formula & case & method & remark & result \\
\hline
AlN (wurtzite), Sc content 45.8% of cation sites & single-domain, fully relaxed Al₂₆Sc₂₂N₄₈ supercell, one special quasi-random structure & r²SCAN+rVV10 & - & stiffness coefficient C11 293 GPa; stiffness coefficient C12 158 GPa; stiffness coefficient C13 140 GPa; stiffness coefficient C33 140 GPa; stiffness coefficient C44 108 GPa \\
polar orthorhombic (Pca21) ZrO₂ with Ge on 6.25% of the cation sites & cell and ions relaxed to zero stress, single Zr₃₀Ge₂O₆₄ SQS cell, single-domain state, 1 along the long axis, 3 along P measured from the fluorite phase & DFT-PBEsol & not checked against measurements & stiffness coefficient C11 304 GPa; stiffness coefficient C22 360 GPa; stiffness coefficient C33 367 GPa; stiffness coefficient C23 128 GPa; stiffness coefficient C13 99 GPa; stiffness coefficient C12 119 GPa \\
polar Pca2₁ phase of HfO₂ with 3.12 cat.% Mg and compensating vacancies on 1.56% of O sites & film orientation (111), biaxial strain +2%, alloy model: one Hf₃₁MgO₆₃ SQS, domain state: single, tensor axes: 1 = long axis, 3 = P direction from the fluorite reference & DFT-r2SCAN & not checked against measurements & stiffness coefficient C11 254 GPa; stiffness coefficient C22 375 GPa; stiffness coefficient C33 380 GPa; stiffness coefficient C23 109 GPa; stiffness coefficient C13 59 GPa; stiffness coefficient C12 86 GPa \\
O-substituted wurtzite Al₀.₇₅Sc₀.₂₅N (anion-site fraction 6.25%) with compensating cation vacancies (cation-site fraction 2.08%) & (0001)-oriented film at +1% biaxial strain, single Al₃₅Sc₁₂N₄₅O₃ special quasirandom structure, monodomain & r²SCAN+rVV10 & not checked against measurements & stiffness coefficient C11 307 GPa; stiffness coefficient C12 136 GPa; stiffness coefficient C13 119 GPa; stiffness coefficient C33 227 GPa; stiffness coefficient C44 106 GPa \\
Pca21-phase HfO₂ doped with 6.25% La and 3.12% Si (cation-site basis) and containing 1.56% compensating O vacancies (O-site basis) & cell and ions relaxed to zero stress, single Hf₂₉La₂SiO₆₃ SQS cell, single-domain state, 1 along the long axis, 3 along P measured from the fluorite phase & DFT-HSE06 & not checked against measurements; a more distorted form of the stress-free polar phase is lower & stiffness coefficient C11 302 GPa; stiffness coefficient C22 379 GPa; stiffness coefficient C33 382 GPa; stiffness coefficient C23 130 GPa; stiffness coefficient C13 102 GPa; stiffness coefficient C12 122 GPa \\
wurtzite Al0.67Sc0.33N with B on 12.5% of the cation sites & stress-free, one quasi-random Al26Sc16B6N48 cell, single domain & DFT-PBEsol & not checked against measurements & stiffness coefficient C11 277 GPa; stiffness coefficient C12 147 GPa; stiffness coefficient C13 122 GPa; stiffness coefficient C33 158 GPa; stiffness coefficient C44 92 GPa \\
GaN (wurtzite), Gd content 8.33% of cation sites & single-domain, fully relaxed Ga₄₄Gd₄N₄₈ supercell, one special quasi-random structure & DFT-r2SCAN & not checked against measurements & stiffness coefficient C11 316 GPa; stiffness coefficient C12 131 GPa; stiffness coefficient C13 105 GPa; stiffness coefficient C33 332 GPa; stiffness coefficient C44 86 GPa \\
polar Pca2₁ phase of HfO₂ with 6.25 cat.% Sc and compensating vacancies on 1.56% of O sites & cell and ions relaxed to zero stress, single Hf₃₀Sc₂O₆₃ SQS cell, single-domain state, 1 along the long axis, 3 along P measured from the fluorite phase & DFT-r2SCAN & not checked against measurements & stiffness coefficient C11 375 GPa; stiffness coefficient C22 403 GPa; stiffness coefficient C33 406 GPa; stiffness coefficient C23 132 GPa; stiffness coefficient C13 111 GPa; stiffness coefficient C12 144 GPa \\
polar orthorhombic (Pca21) HfO2 with Be on 3.12% of the cation sites and compensating vacancies on 1.56% of the O sites & (111) film at +2% biaxial strain, one quasi-random Hf31BeO63 cell, single domain, axis 1 the long one and 3 along the polarization as counted from fluorite & r²SCAN+rVV10 & not checked against measurements & stiffness coefficient C11 297 GPa; stiffness coefficient C22 374 GPa; stiffness coefficient C33 370 GPa; stiffness coefficient C23 110 GPa; stiffness coefficient C13 79 GPa; stiffness coefficient C12 106 GPa \\
wurtzite GaN with Mg on 25% of the cation sites and Ta on 12.5% of the cation sites & stress-free, one quasi-random Ga30Mg12Ta6N48 cell, single domain & DFT (LDA) & not checked against measurements & stiffness coefficient C11 284 GPa; stiffness coefficient C12 126 GPa; stiffness coefficient C13 106 GPa; stiffness coefficient C33 260 GPa; stiffness coefficient C44 74 GPa \\
polar orthorhombic (Pca21) Hf0.5Zr0.5O2 with Ce on 6.25% of the cation sites & stress-free, one quasi-random Hf15Zr15Ce2O64 cell, single domain, axis 1 the long one and 3 along the polarization as counted from fluorite & DFT (LDA) & not checked against measurements & stiffness coefficient C11 402 GPa; stiffness coefficient C22 399 GPa; stiffness coefficient C33 381 GPa; stiffness coefficient C23 139 GPa; stiffness coefficient C13 134 GPa; stiffness coefficient C12 168 GPa \\
wurtzite Al₀.₆₇Sc₀.₃₃N with substitutional Zn on 18.8% of cations, charge-compensated by N vacancies on 6.25% of the N sublattice & single-domain, fully relaxed Al₂₃Sc₁₆Zn₉N₄₅ supercell, one special quasi-random structure & DFT-r2SCAN & not checked against measurements & stiffness coefficient C11 247 GPa; stiffness coefficient C12 132 GPa; stiffness coefficient C13 111 GPa; stiffness coefficient C33 161 GPa; stiffness coefficient C44 82 GPa \\
polar orthorhombic (Pca21) HfO2 with N on 6.25% of the anion sites and compensating vacancies on 3.12% of the O sites & stress-free, Hf32O58N4 cell, single domain, axis 1 the long one and 3 along the polarization as counted from fluorite & DFT-PBEsol & not checked against measurements & stiffness coefficient C11 365 GPa; stiffness coefficient C22 415 GPa; stiffness coefficient C33 412 GPa; stiffness coefficient C23 140 GPa; stiffness coefficient C13 115 GPa; stiffness coefficient C12 146 GPa \\
polar orthorhombic HfO₂ (space group Pca2_1) with 12.5% of the cations replaced by Ta and 6.25% of the anions replaced by N & cell and ions relaxed to zero stress, single Hf₂₈Ta₄O₆₀N₄ SQS cell, single-domain state, 1 along the long axis, 3 along P measured from the fluorite phase & DFT-PBEsol & not checked against measurements & stiffness coefficient C11 399 GPa; stiffness coefficient C22 407 GPa; stiffness coefficient C33 406 GPa; stiffness coefficient C23 138 GPa; stiffness coefficient C13 121 GPa; stiffness coefficient C12 152 GPa \\
GaN (wurtzite), Y content 8.33% of cation sites & (0001)-oriented film at -1% biaxial strain, single Ga₄₄Y₄N₄₈ special quasirandom structure, monodomain & DFT-r2SCAN & not checked against measurements & stiffness coefficient C11 332 GPa; stiffness coefficient C12 144 GPa; stiffness coefficient C13 111 GPa; stiffness coefficient C33 347 GPa; stiffness coefficient C44 84 GPa \\
wurtzite AlN co-doped with Ca (16.7% of cation sites) and Hf (16.7% of cation sites) & single-domain, fully relaxed Al₃₂Ca₈Hf₈N₄₈ supercell, one special quasi-random structure & DFT-HSE06 & not checked against measurements & stiffness coefficient C11 273 GPa; stiffness coefficient C12 130 GPa; stiffness coefficient C13 113 GPa; stiffness coefficient C33 219 GPa; stiffness coefficient C44 84 GPa \\